DFT results

Calculations on a (010) film of MgZn2O3 (about 15 Å thick ({110} on the underlying cubic axes), with Cd for the outermost Zn) with r2SCAN yield an ionisation energy of 5.46 eV.
Calculations on AuIn2 (110) (Fm-3m, No. 225) (film thickness 6.9 Å) with PBE (remark: doubtful: it includes the strain energy of another functional's geometry) yield a surface energy σ of 0.54 J/m^2.
With rev-vdW-DF2, we obtain for a 2D sheet of Zr2TiSe6 (C2/m, No. 12) (layer count 1) an E_f of -1.19 eV atom⁻¹.
With PET-OMAD-S (machine-learned potential), we obtain for ordered Hg0.5Zn0.5Se0.5Te0.5 (P3m1, No. 156) (remark: without LO-TO splitting) a highest optical phonon frequency at Γ of 176 cm^-1.
Calculations on a neutral Ge vacancy (site 2 of 5) in SnGe5Si2 (R3m) (32-atom cell) with LDA yield a density of states within about 0.4 eV of the Fermi energy of 0.184 states/eV per atom.
With PBEsol, we obtain for a neutral C monovacancy (V(C)) in zinc-blende germanium carbide (F-43m, No. 216) (supercell of 32 atoms, under carbon-rich conditions) (remark: doubtful) a formation energy of 2.80 eV.
Calculations on a 2D sheet of Al3BN4 with LDA yield an ionisation energy of 5.65 eV.
With PBE0@PBE, we obtain for MgCd2ZnTe4 (P1) a theoretical largest Eg near the Fermi energy of 2.457 eV and a theoretical electronic gap between occupied and empty levels of 2.457 eV.
With PBE+D4, we obtain for a neutral Te interstitial (Te(i)) in ordered CdS0.5Te0.5 (R3m, No. 160) (28-atom cell, μi = μi(pure element)) a formation energy of 1.51 eV.
Calculations on B on the C site (B(C)) in hafnium indium carbide MAX phase (25% B substitution) with PBE yield a density of states within about 0.4 eV of the Fermi energy of 0.351 states/eV per atom.
Calculations on Pb on the Ge site (Pb(Ge)) in CaPd2Ge2 (I4/mmm, No. 139) (site fraction 1/10) with PBE yield a density of states within about 0.4 eV of the Fermi energy of 0.460 states/eV per atom.
With PBEsol, we obtain for the (110) surface of V (Im-3m) (10.5 Å film) a density of states within about 0.2 eV of the Fermi energy of 1.613 states/eV per atom.